SevenNet-0 (machine-learned potential) gives a neutral Fe-on-Pt antisite defect (FePt) in Fe3Ni4Pt in R-3m (32-site supercell, all Δμ = 0 relative to the elemental phases) an energy of formation of -0.31 eV.

PET-MAD-S 1.6 (machine-learned potential) predicts that a neutral Ag-on-Te antisite (next to 4 Ag and 2 Sb) in Ag3SbTe4 in C2/m (24-atom cell, from the pure elements) has an energy of formation of 0.77 eV.

hybrid DFT (HSE06) predicts that Be at the Al position (BeAl) in NiAs-type aluminum arsenide in P6_3/mmc (substitution level 1/18) (remark: doubtful: it includes the strain energy of another functional's geometry) has a ΔE_sub of 1.36 eV.

vdW-DF-cx gives the (100) surface of AgAl3 in Pmmn (d_slab = 5.8 Å) (remark: doubtful: it includes the strain energy of another functional's geometry) a specific surface energy of 1.23 J/m².